Simulation summary

formula, system, functional, result
"initially bare Mo(100), then modified (added Cl: 2.5 per nm²)", "recoil ejection of MoCl from the surface, kick along the outward normal to the group MoCl as a whole with ligands that it shared with its neighbours, which has 9 Mo-Mo and 1 Cl-Mo bonds to the surface and whose Mo lies 2.12 Å below the highest atom, 0.79 nm² cell at 0 K, one trajectory after a recoil of 8.093 eV", r2SCAN molecular dynamics, "max atomic displacement (slab atoms, at the time of MoCl escape) 0.28 Å"
AlN(101̄0) with one NH₂ on each top Al and one H on each top N, "recoil ejection of NH2 from the surface, single 5.448 eV recoil event, entire NH₂ fragment knocked perpendicularly away from the surface, initially held by 1 N–Al bond with its N atom 0.77 Å lower than the highest atom, lateral cell area 0.93 nm², 0 K", r2SCAN molecular dynamics, "max atomic displacement (slab atoms, at the time of NH₂ escape) 0.75 Å"